Crystal	Symmetry	Method	c44 [GPa]	Poisson's ratio (Voigt–Reuss–Hill average)	Longitudinal sound speed in the polycrystalline material [km s⁻¹]	S-wave velocity of the polycrystalline material [km s⁻¹]	Debye temperature from elastic constants [K]
NiCr2SnO6	R3	rigid-ion Morse (force field)	103.5	0.290	7.527	4.093	621.2
Hf4Al2CB	P-3m1	PET-MAD-S 1.6 (machine-learned potential)	92.11	0.195	4.828	2.971	380.6